Computed values

With optB88-vdW//rev-vdW-DF2, we obtain for Al(CH2CHCH2)I adsorbed on Al-terminated Ni2Al3(10-11) (remark: the same calculation in rev-vdW-DF2 missed its lab check; some starts fell apart, so it may be short-lived) an E_form using solid Al and CH₄, HI and H₂ gases as references of -0.20 eV.
Calculations on the Ti-for-Si substitution in the near-interface region of SiO₂ on polar-oriented 4H-SiC (1.3 Å into the 4H-SiC from interface 2, the C face, (000-1), of 4H-SiC against SiO2, at a site bonded to 4 C, Fermi level at the VBM of 4H-SiC, against hcp Ti and Si) with HSE06 (remark: one site in one model; includes a wider rearrangement of the stack; a hybrid's energy for a metal is a doubtful reference; not checked against measurements) yield a formation energy of the +2 charge state of 2.08 eV.
With rev-vdW-DF2, we obtain for Si atom adsorbed on Rh(211) at a Si precoverage of 4.5 nm⁻² (1.78 nm² surface supercell) (remark: this method missed its lab check on clean surfaces) an energy of formation from SiH₄(g) and H₂(g) of -1.73 eV.
Calculations on H(ads) on Mo₃Si(110) (Si termination, PF₃ precoverage 3.7 nm⁻²) (1.35 nm² surface supercell) with RPBE//rev-vdW-DF2 (remark: the same calculation in rev-vdW-DF2 missed its lab check on clean surfaces) yield an energy of formation from H₂(g) of 0.01 eV and a ΔE_ads relative to the clean surface (positive = weaker adsorption) of -0.06 eV.
With HISS, we obtain for oxygen vacancy near the a-HfO₂/a-Al₂O₃ interface (at a depth of 0.9 Å in amorphous Al₂O₃ from interface 1, with 2 Al and 1 Hf nearest neighbors, EF = E_VBM of a-HfO₂, relative to molecular O₂) (remark: one site in one model; a lower structure may be missing; not checked against measurements) a formation energy of the +2 charge state of -1.58 eV.
With HISS, we obtain for an O vacancy near the interface of amorphous HfO₂ on monolayer MoS₂ (molecular O₂ reference state, Fermi level at Ev of the MoS₂ monolayer, site bonded to 3 Hf lying 1.6 Å into amorphous HfO₂ from interface 2) (remark: one site in one model; the defect moves or rebonds away from this site; not converged with the cell's size; a lower structure may be missing; not checked against measurements) a formation energy of the +2 charge state of -1.61 eV.
Calculations on Al(N(CH₃)₂)Cl on the Al/Ru-terminated RuAl(110) surface with RPBE//rev-vdW-DF2 (remark: the same calculation in rev-vdW-DF2 missed its lab check) yield an energy of formation from Al(s), CH₄(g), NH₃(g), HCl(g) and H₂(g) of -0.17 eV.
With HSE06 (relaxed in HSE06), we obtain for amorphous indium gallium zinc oxide (In:Ga:Zn = 2:1:2 in atomic ratio) with interstitial oxygen (at a site where it rests at charge 0 as a peroxide ion, with O bonded to Ga at 1.93 Å, In at 2.32 Å, In at 2.50 Å, and O bonded to Ga at 1.99 Å, Zn at 2.05 Å, Fermi level at the conduction band minimum, against ½O2) (remark: a learned potential made the glass; not checked against measurements, and a related check on crystals missed; one site in one model; includes a lasting rearrangement of the glass) an energy required to form the defect in charge state -1 of 0.53 eV and an energy required to form the defect in charge state -2 of -0.69 eV.
With RPBE//rev-vdW-DF2, we obtain for Ni(CO) at Ni-terminated Ni₂Si(100) (δ phase, b < a < c axis convention) precovered by 15.3 Si per nm² (1.05 nm² surface supercell) (remark: the same calculation in rev-vdW-DF2 missed its lab check on clean surfaces) an E_form using solid Ni and CH₄, H₂O and H₂ gases as references of 1.14 eV and a ΔE_ads relative to the clean surface (positive = weaker adsorption) of 0.03 eV.
With HISS, we obtain for N_O point defect close to the interface of amorphous Al₂O₃ on amorphous InGaZn₄O₇ (1.0 Å into the amorphous InGaZn4O7 from interface 1, at a site bonded to 1 Al + 2 Ga + 1 Zn, Fermi level at the VBM of amorphous InGaZn4O7, against N2 molecules and O2 molecules) (remark: one site in one model; a nearby site is lower; a lower state of another sort isn't counted; includes a wider rearrangement of the stack; not converged with the cell's size; an unsure charge correction; not checked against measurements) a formation energy of the +5 charge state of -3.23 eV.
Calculations on interstitial O near the interfaces of the Hf₀.₅Zr₀.₅O₂/SiO₂/Si(001) structure (1.5 Å into the amorphous SiO2 from interface 2, the first interface of SiO2 with Hf0.5Zr0.5O2, bonded to 1 O + 1 Si at charge 0, bonded to 2 Si at charge -2, Fermi level at the VBM of Si, against O2 molecules) with HSE06 (remark: one site in one model; not converged with the cell's size; not checked against measurements) yield a formation energy of the -2 charge state of 0.03 eV.
With r²SCAN, we obtain for interstitial O near the interface of amorphous HfO2 on amorphous In3GaZn2O8 (4.3 Å into the amorphous In3GaZn2O8 from interface 2, bonded to 2 In + 2 Zn at charge +2, bonded to 3 In + 1 Zn at charge -2, Fermi level at the VBM of amorphous In3GaZn2O8, against O2 molecules) (remark: one site in one model; the defect moves or rebonds away from this site; its depth differs with its charge; not checked against measurements) a formation energy of the +2 charge state of 0.47 eV.